Q: What does MEAM (force field) give for Ni$_3$Co$_2$ (space group C2/c, monoclinic)?
A: The volume per atom is 11.0 Å³/atom.

Q: What does PBEsol+DMFT give for MnFe$_6$Ga$_6$ (space group Immm, orthorhombic)?
A: The largest paramagnetic-state d-shell local moment at long times is 3.543 μ_B and the maximum short-time (τ = 0) d-shell moment is 3.681 μ_B.

Task: estimate the DFT (LDA) result for WPd$_8$ (space group I4/mmm, tetragonal) (remark: doubtful: it includes the strain energy of another functional's geometry).
Answer: E$_{form}$ -0.13 eV atom⁻¹

Q: What does GFN1-xTB (tight binding) give for B$_4$N$_2$PAs (space group Cm, monoclinic) (at the lattice parameters of B$_4$N$_2$PSb)?
A: The calculated band-gap energy is 0.00 eV.